strontium orthogermanate [Fddd, #70] by DFT-PBEsol => calculated smallest direct gap 3.610 eV
PdPtEu4 [C2/m, #12] by HISS => density of states within about 0.2 eV of the Fermi level 0.376 states/eV per atom, spin polarisation near the Fermi level 6.87 %, largest spin moment on one atom 6.970 μB